Computed values

Compound & System & Functional & Remark & Result \\
\hline
clean (010) face of orthorhombic NiSi (Pnma, shortest axis b) & Ta atom (bonded to 5 N) of intact adsorbed Ta(NMe2)5, at a coverage of 0.44/nm² & r2SCAN ΔSCF on r2SCAN+rVV10 geometries & its lab check passed, but had no case like this; the thin slab distorts; the surface is metastable, as it has a lower form; its calibration, in a metal, may not carry over; at best metastable, as a reacted form is lower; less sure for a transition metal in a compound & binding energy of the Ta 4f7/2 photoemission line (zero at the Fermi level, calibrated using one measured line) 25.15 eV \\
adsorbate-free cubic-phase TaN(100) with structural distortion & surface Ta atom (bonded to 5 N, and to Cl of the adsorbate; 0.6 Å below the adsorbate-free surface's top heavy atom) beside reacted SiCl2 (split into ClSi (on N and Ta) and Cl (on Ta)), at a coverage of 0.65/nm² & PBEsol ΔSCF on r2SCAN+rVV10 geometries & its lab check passed, but had no case like this; the thin slab distorts; the surface is metastable, as it has a lower form; includes a rearrangement of the slab; the slab is probably too thin, so it may be 0.4 eV off; its calibration, in a metal, may not carry over; other products may be lower & binding energy of the Ta 4f7/2 photoemission line (zero at the Fermi level, calibrated using one measured line) 24.11 eV \\
Ta(110) (clean surface) & surface Ta atom (bonded to H and 10 Ta; level with the adsorbate-free surface's top heavy atom; one of 4 alike) beside reacted B2H6 (split into 2 × BH2 (on Ta) and 2 × H (on Ta)), at a coverage of 0.81/nm² & RPBE ΔSCF on r2SCAN+rVV10 geometries & its lab check passed, but had no case like this; other products may be lower & binding energy of the Ta 4f7/2 photoemission line (zero at the Fermi level, calibrated using one measured line) 21.99 eV; Ta 4f7/2 core-level shift with respect to the substrate line 0.42 eV \\
bare, unpassivated (10-10) GaN & Ta atom (bonded to 5 Cl, and to 2 N of the surface) of intact adsorbed TaCl5, at a coverage of 1.01/nm² & PBEsol ΔSCF on r2SCAN+rVV10 geometries & its lab check passed, but had no case like this; partly dissociated, with a bond stretched by over 18%; its calibration, in a metal, may not carry over; less sure, as electrons probably drifted into a level that the hole pulls down; less sure for a transition metal in a compound & EB(Ta 4f7/2) (adsorbate-free surface E_vac = 0, calibrated to one experimental line) 30.86 eV \\